monoclinic TlCr3S5 in No. 12, calculated at 300 K by r2SCAN → lattice thermal conductivity within one 100 nm grain (a) 0.97 W/(m K), lattice thermal conductivity within one 100 nm grain (b) 5.6 W/(m K), lattice thermal conductivity within one 100 nm grain (c) 1.6 W/(m K)
tetragonal EuHCl (europium hydride chloride) in No. 129, calculated at 300 K by r2SCAN → frequency below which heat is carried (50%) 59 cm-1, frequency below which heat is carried (90%) 110 cm-1
monoclinic Ca6Te5Se in No. 12, electron carriers by HSE06 + SOC → Seebeck coefficient at 900 K (doping 1e+18 per cm³) -621 μV/K, Seebeck coefficient at 900 K (doping 1e+19 per cm³) -423 μV/K, Seebeck coefficient at 900 K (doping 1e+20 per cm³) -230 μV/K, Seebeck coefficient at 900 K (doping 1e+21 per cm³) -75 μV/K
KCu2(SO4)2(OH)2 in C2/m by r2SCAN → mean phonon frequency (K) 134 cm-1, mean phonon frequency (Cu) 227 cm-1, mean phonon frequency (H) 1683 cm-1, mean phonon frequency (S) 659 cm-1, mean phonon frequency (O) 497 cm-1